1. orthorhombic CdZnSe2 [Pmn2_1]: r²SCAN+rVV10 and r²SCAN (remark: signs depend on the cell's orientation) piezoelectric stress constant (e15) 0.10 C/m2, piezoelectric stress constant (e24) 0.12 C/m2, piezoelectric stress constant (e31) 0.13 C/m2, piezoelectric stress constant (e32) 0.15 C/m2, piezoelectric stress constant (e33) -0.27 C/m2
2. trigonal SrVTeO6 [P312]: r2SCAN computed Eg 0.9 eV
3. triclinic YAsS4 [P-1], at a temperature of 300 K: r²SCAN+rVV10 median mean free path of heat-carrying phonons 32 nm, median velocity of the phonons responsible for heat conduction 2.0 km s⁻¹, τ_median of heat-conducting phonons 15 ps
4. orthorhombic RhVO4 [Cmcm], at a temperature of 300 K: r2SCAN median mean free path of heat-carrying phonons 130 nm, median velocity of the phonons responsible for heat conduction 3.4 km s⁻¹, τ_median of heat-conducting phonons 36 ps
5. LiAg3Ru2O6 [C2/m], at 600 K: r2SCAN ω at 50% κph accumulation (100 nm grains) 68 cm-1, ω at 90% κph accumulation (100 nm grains) 199 cm-1
6. orthorhombic Y2GeTaN5 [Cmc2_1], p-type carriers: r²SCAN+SOC (remark: The undoped crystal's own electrons and holes change the coefficient by 10 μV/K or more up to 10¹⁸ per cm³ at 600 K and up to 10¹⁹ at 900 K, and the second set's often at heavier doping and lower temperature too. Those values, of which some even have their sign reversed, hang on the gap, and on giving electrons and holes the same relaxation time. r2SCAN usually makes a gap too narrow. HSE06 gives these bands a gap of 1.14 eV) peak relaxation-time-normalized power factor at 300 K with S at least 100 μV K⁻¹ in absolute value 4.3 ×10¹⁰ W/(m K² s)
7. thoreaulite (SnTa2O6): r2SCAN average on-site IFC (Sn) 139 N/m, average on-site IFC (Ta) 508 N/m, average on-site IFC (O) 222 N/m
8. triclinic K2Co(H2P2O7)2·2H2O [P-1]: r²SCAN+U and HSE06 centre of the most intense infrared absorption band 2615 cm-1, highest infrared intensity among the vibrational modes 7986 km/mol, sum of infrared (IR) band intensities 35466 km/mol, highest polar longitudinal optical phonon frequency 3452 cm-1
9. hexagonal Ba3MgPt2O9 [P6_3/mmc]: r2SCAN average phonon frequency ⟨ω⟩ 296 cm-1, θD (from mean phonon frequency) 568 K, largest phonon DOS gap 65 cm-1, zero-point vibrational energy 55.1 meV per atom, constant-volume specific heat (Cv, 298 K) 0.315 J g⁻¹ K⁻¹
10. orthorhombic NaCrF6 [Pnma]: r²SCAN+U largest phonon frequency in the Brillouin zone 786 cm-1, highest zone-centre LO frequency 786 cm-1, average phonon frequency ⟨ω⟩ 303 cm-1, θD (from mean phonon frequency) 582 K, largest phonon DOS gap 157 cm-1, zero-point vibrational energy 56.4 meV per atom
11. orthorhombic C5H9N2O8Tb [C222_1]: r2SCAN powder SHG coefficient 0.24 pm/V, largest nonlinear optical coefficient d with fundamental and second harmonic polarised in the same direction 0.33 pm/V, nonlinear optical Miller delta δM 0.075 pm/V
12. orthorhombic Ba4MgGe2N6 [Fddd]: r2SCAN electronic contribution to the dielectric constant 5.61, lattice contribution to the static dielectric constant 25.1, index of refraction 2.37, birefringence magnitude 0.105, sub-bandgap reflectance 0.165, high-frequency polarizability α∞ 34.8 Å³ per formula unit
13. TiFeRuSi [F-43m]: r2SCAN (remark: signs depend on the cell's orientation) electronic term of the EO tensor element r41 -0.34 pm/V
14. CoFeO(PO4) [Pnma]: r²SCAN+U vibrational free energy at 50 K 83 meV per atom, vibrational free energy at 100 K 82 meV per atom, vibrational free energy at 200 K 75 meV per atom, vibrational free energy at 298 K 61 meV per atom, vibrational free energy at 600 K -15 meV per atom, vibrational free energy at 1000 K -168 meV per atom
15. rhombohedral HfZr3S8 [R-3m]: r²SCAN and r²SCAN+rVV10 static k value 29
16. orthorhombic BiCuSe2 [Pnma], free carriers (electrons): HSE06+SOC thermopower S with 1e+18 carriers/cm³ at 600 K -665 μV/K, thermopower S with 1e+19 carriers/cm³ at 600 K -482 μV/K, thermopower S with 1e+20 carriers/cm³ at 600 K -293 μV/K, thermopower S with 1e+21 carriers/cm³ at 600 K -126 μV/K
17. orthorhombic SrSnS3 [Pnma], at a temperature of 300 K: r2SCAN ω at 50% κph accumulation (100 nm grains) 59 cm-1, ω at 90% κph accumulation (100 nm grains) 143 cm-1
18. orthorhombic Sr3In2P4 [Pnnm]: r²SCAN+SOC (remark: The undoped crystal's own electrons and holes change the coefficient by 10 μV/K or more up to 10¹⁸ per cm³ at 900 K, and the second set's often at heavier doping and lower temperature too. Those values hang on the gap, and on giving electrons and holes the same relaxation time. r2SCAN usually makes a gap too narrow. HSE06 gives these bands a gap of 1.33 eV) intrinsic σ/τ along the a axis at 600 K 0.00012 ×10¹⁸ per Ω m s, intrinsic σ/τ along the a axis at 900 K 0.0058 ×10¹⁸ per Ω m s, relaxation-time-normalized electrical conductivity of the undoped crystal parallel to the b axis at 600 K 0.00011 ×10¹⁸ per Ω m s, relaxation-time-normalized electrical conductivity of the undoped crystal parallel to the b axis at 900 K 0.0046 ×10¹⁸ per Ω m s, intrinsic σ/τ along c at 600 K 0.00038 ×10¹⁸ per Ω m s, intrinsic σ/τ along c at 900 K 0.023 ×10¹⁸ per Ω m s
19. tetragonal Hf3Si2 [P4/mbm]: r2SCAN elastic compliance sum S11 + S12 at 0 K 3.56 1/TPa, S13 at 0 K -1.65 1/TPa, S33 at 0 K 6.30 1/TPa
20. monoclinic Ag3SnP7 [P2_1/m]: HSE06+SOC Seebeck coefficient S of the undoped material in its most conductive direction at 600 K 195 μV/K, Seebeck coefficient S of the undoped material in its most conductive direction at 900 K 160 μV/K, Seebeck coefficient S of the undoped material at 600 K along the axis of second-highest conductivity -768 μV/K, Seebeck coefficient S of the undoped material at 900 K along the axis of second-highest conductivity -495 μV/K, thermopower S at 600 K (undoped, direction of third-highest electrical conductivity) -110 μV/K, thermopower S at 900 K (undoped, direction of third-highest electrical conductivity) -120 μV/K
21. YCrO4F [C2/m]: r2SCAN NN Cr–O separation 1.61 Å, NN Y–F separation 2.18 Å
22. orthorhombic CdZnS2 [Pna2_1]: r2SCAN (remark: signs depend on the cell's orientation) d15 coefficient 8.6 pC/N, d24 coefficient 7.7 pC/N, d31 coefficient 2.7 pC/N, d32 coefficient 3.1 pC/N, d33 coefficient -5.2 pC/N
23. C4H4MnN8O2 [P21/c]: r²SCAN+rVV10 and HSE06 electronic contribution to the dielectric constant 3.63, lattice contribution to the static dielectric constant 2.26, index of refraction 1.91, birefringence magnitude 0.555, sub-bandgap reflectance 0.097, high-frequency polarizability α∞ 22.1 Å³ per formula unit
24. monoclinic Ca2MnSbO6 [P2_1/m]: r²SCAN+U largest phonon frequency in the Brillouin zone 761 cm-1, average phonon frequency ⟨ω⟩ 346 cm-1, θD (from mean phonon frequency) 664 K, largest phonon DOS gap 0 cm-1, zero-point vibrational energy 64.4 meV per atom, constant-volume specific heat (Cv, 298 K) 0.551 J g⁻¹ K⁻¹